Calculated properties

ZrZnAl2 [P4/mmm], on the lattice of ZrAuAl2 | HSE06 hybrid DFT | density of states within about 0.2 eV of the Fermi level: 0.202 states/eV per atom